Calculated properties

According to r2SCAN meta-GGA, Sc$_2$Fe$_3$Ge (scandium iron germanide) (space group P6$_3$/mmc) has an average Bader volume per Sc atom of 11.1 Å³, an average Bader volume per Fe atom of 15.9 Å³ and an average Bader volume per Ge atom of 19.7 Å³. According to r2SCAN+rVV10, BaLa2PtTe5 (space group P4/mbm) has a ΔH$_f$ of -1.5 eV atom⁻¹. At the r2SCAN+rVV10 level, La$_2$NiSb (lanthanum nickel antimonide) (space group Pnma) shows a minimum Ni–Ni interatomic distance of 2.55 Å, a minimum La–Ni interatomic distance of 2.70 Å and a minimum Ni–Sb interatomic distance of 2.71 Å. At the HSE06 hybrid DFT level, Ca$_2$SnP (calcium tin phosphide) (space group Cmcm) shows a calculated band gap of 0.0 eV. According to r2SCAN meta-GGA, ThWB$_4$ (thorium tungsten boride) (space group Cmmm) (remark: metallic, and in good metals electrons carry most of the heat) has a B/G of 1.17, a P-wave velocity V$_P$ of 6.70 km/s, a transverse acoustic velocity of 4.23 km/s, an average acoustic velocity of 4.66 km/s, a characteristic Debye temperature Θ of 616 K and a κ$_{ph}$,min of 1.7 W/m-K. According to r2SCAN meta-GGA, Sr$_2$Pt$_4$Si$_2$As (space group I$\bar{4}$m2) has a bulk modulus B of 114 GPa. At the r2SCAN+rVV10 level, Sb-121 Mossbauer data on Y$_6$Sb$_3$AsSe$_2$ (space group C2/m) shows an average isomer shift relative to InSb of 1.63 mm/s. According to r2SCAN+rVV10 shifted to the HSE06 gap, NaLi$_2$NpBr$_8$ (sodium lithium neptunium bromide) (space group P$\bar{1}$) has a calculated absorption onset relative to the band gap of 0.10 eV, a threshold energy for direct absorption of 10 per micrometer of 2.03 eV, an α$_{dir}$(589 nm) of 14 per μm and a limiting efficiency of a 0.5-micrometre-thick solar cell based on the direct absorption spectrum of 29.7 %. At the r2SCAN+U+rVV10 level, NaScVBr$_6$ (sodium scandium vanadium bromide) (space group P$\bar{3}$1c) shows an electron effective mass m* of 9.10 mₑ. At the r2SCAN meta-GGA level, the V-W-Al compound VW$_2$Al (space group Ama2) shows a ρλ product along the least favorable axis of 33.2 ×10⁻¹⁶ Ω m². According to r2SCAN meta-GGA, Ti$_8$C$_4$N$_3$ (space group C2/m) has an intensity reflection coefficient at 450 nm of 38 %, an intensity reflection coefficient at 550 nm of 44 %, an intensity reflection coefficient at 633 nm of 48 % and an intensity reflection coefficient at 650 nm of 47 %. At the r2SCAN + SOC level, the Mn-Pd-Zn compound MnPd$_2$Zn (space group Pmmm) shows a magnetocrystalline anisotropy K of 0.44 MJ/m³ and an E$_{MAE}$ of 0.16 meV per magnetic atom. According to r2SCAN meta-GGA, the La-Ir-Sn compound La$_3$Ir$_2$Sn$_4$ (space group C2/m) has a 44 component of the elastic stiffness tensor in Voigt notation of 32.4 GPa, a 55 component of the elastic stiffness tensor in Voigt notation of 25.6 GPa, a 66 component of the elastic stiffness tensor in Voigt notation of 58.0 GPa, a 15 component of the elastic stiffness tensor in Voigt notation of 4.1 GPa, a 25 component of the elastic stiffness tensor in Voigt notation of 4.9 GPa and a 35 component of the elastic stiffness tensor in Voigt notation of -18.9 GPa. According to r2SCAN meta-GGA, CaPd$_2$Si$_2$ (calcium palladium silicide) (space group P4/nmm) has an interband ε$_2$ at 3 eV of 4.9 and an interband ε$_2$ at 5 eV of 6.2. At the r2SCAN+U level, Mg3CoO4 (space group Cmmm) shows an energy above hull (E$_{hull}$) of 2 meV/atom and a density of 4.33 g cm⁻³. At the r2SCAN+rVV10 level, C8H7KO2Se (space group P21/c) shows a pressure coefficient of the band gap dE_g/dP of -44.5 meV/GPa, a calculated bandgap volume deformation potential α$_V$ of 0.61 eV, a calculated change in the smallest direct energy gap per unit volumetric strain of 0.54 eV and a bulk modulus B of 13.8 GPa.